a-SiO2 with 4.1 OH/nm², reaction O-H* + SiMe3(NEt2) → O-SiMe2(NEt2)* + CH4 (first ligand exchange), 1.45 nm² slab cell by ωB97M-V//r²SCAN+rVV10 with a CCSD(T) cluster correction (remark: r2SCAN+rVV10 missed its lab check on barriers; one patch of a glass that a learned potential made) -> activation barrier from the adsorbed state 1.75 eV, saddle-point energy relative to the separated reactants 0.69 eV, reverse barrier from the adsorbed products 2.72 eV, maximum uphill energy along the full pathway through desorption, from any state to any later one 1.75 eV